Computed values

Compound; Case; Functional; Remark; Result
bare Ge(111), with adatoms and rest atoms (2×2); etch step NF3(g) → F (on 1 Ge) + NF2 (near the surface, with no covalent bond to it) (NF3 breaking its N-F bond), 1.66 nm² supercell; rev-vdW-DF2//r2SCAN+rVV10; "not checked against measurements; the path was followed in a higher electronic state"; energy change from the separated reactants to the product -1.69 eV
CHCHCHCHC* → CHCHCHC* + CH* on the Si-terminated TiSi(210) surface (b < c < a); -; rev-vdW-DF2; not checked against measurements; energy of reaction with all species adsorbed separately 0.00 eV
reaction Ir(EtCp)(cod)* → Ir(cyclo[C(CHCH3)CHCHCHCH])(cod)* + H* on Ir(111); cod: 1,5-cyclooctadiene; optB88-vdW//rev-vdW-DF2; this method puts whole depositions too far uphill; energy of reaction with all species adsorbed separately -2.70 eV
reaction Mo((CH3)3CN)(N(CH3)2)2* → Mo(N(CH3)2)2* + (CH3)3CN* on Mo(110); -; optB88-vdW//rev-vdW-DF2; this method puts whole depositions too far uphill; energy of reaction with all species adsorbed separately -1.08 eV
amorphous HfO2 with 6.7 OH per 100 Å² of surface; "reaction [C4H10O3P]H* + Hf(NEtMe)4 → [C4H10O3P]Hf(NEtMe)3* + HNEtMe (Hf(NEtMe)4 = tetrakis(ethylmethylamido)hafnium) at a full inhibitor layer of butylphosphonic acid (bound by BuPO3H2 + OH* → PC4H10O3* + H2O; 3.3 per nm²), surface cell area 1.19 nm²"; HSE06-D3(BJ)//r2SCAN+rVV10; "not checked against measurements; one patch of a glass that a learned potential made"; "adsorbed-product state energy with respect to the isolated reactants -1.32 eV; overall reaction energy, separated reactants to separated products -0.84 eV"
amorphous SiBCN with 8 at.% H (Si28B24N54C8H10 model); reaction Si-N + NH3 → Si-NH2 + H-N of one molecule with one Si-N bond, single representative site, d(Si–N) = 1.67 Å, attacked Si coordination: 3 N + 1 C, leaving N coordination: 3 Si, ∠Si–N–Si = 124° and 140° to the breaking bond; r2SCAN on r2SCAN+rVV10 geometries; "the same calculation in r2SCAN+rVV10 missed its lab check on reaction energies; the glass is a bond-switching model; other bonds change too; this glass's gap and easiest reactions may be those of defects; the attacked bond doesn't fully break"; reaction energy relative to the gas-phase molecule and the pristine glass (negative = exothermic) 2.98 eV
decomposition of chemisorbed or physisorbed CH3CCH2 to surface-bound CH3CCH and H on Co/Si-terminated CoSi(100); -; rev-vdW-DF2; not checked against measurements; energy of reaction with all species adsorbed separately 0.71 eV
TiN(111) capped by 1 ML O in the next-layer N positions, with one in three O bearing H; reaction O-H* + MoF6 → O-MoF5* + HF, surface cell area 0.93 nm²; RPBE//r2SCAN+rVV10; not checked against measurements; "adsorbed-product state energy with respect to the isolated reactants 0.37 eV; overall reaction energy, separated reactants to separated products -0.16 eV; desorption energy E_des of the gas-phase product -0.52 eV"
reaction SiClF2* → SiF2* + Cl* on Ru/Si-terminated CsCl-type RuSi(110); -; RPBE//rev-vdW-DF2; not checked against measurements; energy of reaction with all species adsorbed separately 0.54 eV
reaction cyclo[CCCHCHCH]* → CHCHCHCC* on Al-terminated RuAl(100) precovered with 5.6 Cl per nm²; supercell area of 1.07 nm²; RPBE//rev-vdW-DF2; "not checked against measurements; the layer rearranges into a higher form than its reference, and a lower one may exist; the surface itself rearranges; the search may have missed a lower arrangement of the layer"; energy of reaction with all species adsorbed separately 0.98 eV
organosilicate glass (SiCOH) with CH3/Si = 2/3 (Si27C18O45H54 model); reaction Si-O + H2O → Si-OH + H-O of one molecule with one Si-O bond, avg. over 3 typical bond sites; r2SCAN on r2SCAN+rVV10 geometries; "the same calculation in r2SCAN+rVV10 missed its lab check on reaction energies; the glass is a bond-switching model"; reaction energy relative to the gas-phase molecule and the pristine glass (negative = exothermic) 0.18 eV
the reaction cyclo[CH(SiCl2)CHCHCHCH]* → cyclo[CH(SiCl)CHCHCHCH]* + Cl* on Si-terminated IrSi(011) (axes b < a < c); -; rev-vdW-DF2; not checked against measurements; energy of reaction with all species adsorbed separately -0.04 eV
CH2CH* + O* → CH2C* + OH* on Ru(10-15); -; r2SCAN+rVV10//rev-vdW-DF2; not checked against measurements; energy of reaction with all species adsorbed separately -0.25 eV
decomposition of chemisorbed or physisorbed Hf(NH2)I4 to surface-bound Hf(NH)I4 and H on Hf/N-terminated HfN(100); -; optB88-vdW//rev-vdW-DF2; "this method puts whole depositions too far uphill; the program warned about an electronic state"; energy of reaction with all species adsorbed separately -0.40 eV
hydrogenated amorphous silicon carbonitride (SiCN:H) with 21% H (modelled as Si46N32C26H28); reaction Si-H + HF → Si-F + H2 of one molecule with one Si-H bond, lowest found in a search over such bonds; rev-vdW-DF2 on r2SCAN+rVV10 geometries; "the same calculation in r2SCAN+rVV10 missed its lab check on reaction energies; the glass is a bond-switching model; this glass's gap and easiest reactions may be those of defects"; overall reaction energy from the separated molecule and glass to the reacted glass and gaseous by-product (negative if exothermic) -1.50 eV
the reaction NbCl5* → NbCl4* + Cl* on Si-terminated NbSi2(10-12); -; r2SCAN+rVV10//rev-vdW-DF2; this method puts whole depositions too far uphill; energy of reaction with all species adsorbed separately -0.74 eV